{"compound": "cubic Laves phase Co2Ti", "method": "r²SCAN", "calculated density [g cm⁻³]": 7.36, "signed distance to the hull of all other phases (positive above) [meV/atom]": 48, "crystal binding energy relative to isolated atoms [eV per atom]": 4.94, "electronic density of states at the Fermi level N(E_F) [per eV per atom]": 0.72}
{"compound": "NaMgCl3", "space_group": "R-3", "method": "HSE06", "calculated energy gap [eV]": 6.9}
{"compound": "Li7Sn2", "space_group": "P-3m1", "method": "r²SCAN", "net magnetic moment μ [Bohr magnetons per atom]": 0.0}
{"compound": "As", "space_group": "P2/m", "method": "PBEsol", "ΔE_f [eV per atom]": 0.0, "experimental value": "As (yellow): formation enthalpy = 14.6 kJ/mol (relative to gray arsenic)"}
{"compound": "Bi4PbTe7", "space_group": "P-3m1", "method": "optB86b-vdW", "calculated energy gap [eV]": 0.4, "experimental value": "band gap = 0.2 eV"}
{"compound": "LuO4Ta", "space_group": "P2/c", "method": "HSE06", "ΔE_f [eV per atom]": -3.4}
{"compound": "Be12Ga2Nb2Pd3", "space_group": "R-3m", "method": "r²SCAN", "ΔE_f [eV per atom]": -0.2}
{"compound": "AcMnGe", "space_group": "Pnma", "method": "r²SCAN", "largest site-resolved magnetic moment [μ_B]": 3.96, "saturation magnetic polarisation J_s [T]": 0.00, "absolute value of the spin polarization at E_F [%]": 0.0, "energy gain of the FM state over the most stable alternative spin configuration [meV per magnetic atom]": -89}